Computed values

[mBEEF] Hf3Te2Se (#155) (remark: doubtful: it includes the strain energy of another functional's geometry): formation energy = -0.82 eV atom⁻¹
[PET-OMAD-S (machine-learned potential)] TiB (Cmcm): formation energy = -0.89 eV atom⁻¹ [observed: TiB (Pnma): formation enthalpy = -158.8 kJ/mol (literature value)]
[LDA] ordered YSn0.5Ge0.5 (#38), 3 + 3 superlattice: electronic DOS in a window of about ±0.4 eV centered on the Fermi energy = 0.549 states/eV per atom
[MS-B86bl] AgAuC2O6 (#148), 1 + 1 superlattice: calculated E_gap = 0.00 eV